Compound & Symmetry & System & Method & Remark & Ionization potential [eV] \\
\hline
orthorhombic CdSnO3 & - & (100) surface, film thickness 11.2 Å & r²SCAN+D3(BJ)-ATM & - & 6.67 \\
rhombohedral Ba2AuP & R3m, #160 & (11-20) surface, film thickness 6.8 Å & HSE06 & - & 3.25 \\
monoclinic K2Sn3Te5 & C2/m, #12 & (100) surface, film thickness 20.4 Å & SCAN & - & 4.02 \\
cubic RbKMnF6 & F-43m, #216 & (110) surface, film thickness 8.8 Å & HSE06 & - & 9.71 \\
monoclinic TaOI2 & C2/m, #12 & two-dimensional crystal, layer count 2 & HSE06+D3 & - & 5.60 \\
tetragonal Sr4CaTe5 & I4/mmm, #139 & (110) surface, film thickness 9.8 Å & r²SCAN+D4 & - & 4.72 \\
CdZnSe2 & Pmn21 & (100) surface, 4.1 Å film & rev-vdW-DF2 & - & 6.10 \\
orthorhombic LiO & Pnma, #62 & (001) surface, film thickness 12.3 Å & r²SCAN+rVV10 & - & 4.15 \\
SiBiTe3 & P-31m & sheet, 2 layers & rVV10 & - & 5.22 \\
orthorhombic LiSrBi & Pnma, #62 & (100) surface, film thickness 8.1 Å & HSEsol & - & 4.09 \\
Cd4HgS4Te & Cm & (010) surface, 4.2 Å film & HISS & - & 6.56 \\
rhombohedral TiSn2S6 & R-3, #148 & two-dimensional crystal, number of layers: 1 & LDA & - & 6.80 \\
Mo3S5Te & - & sheet & PBEsol & doubtful & 5.33 \\
LiCaAs & - & (001)-oriented film, film thickness ~8 Å & PBEsol & - & 2.70 \\
monoclinic Ga2Ge2O7 & C2/m, #12 & (010) surface, film thickness 12.8 Å & HSE12 & - & 9.43 \\
Pt2S3Se & - & two-dimensional crystal & r²SCAN+D3(BJ) & - & 6.38 \\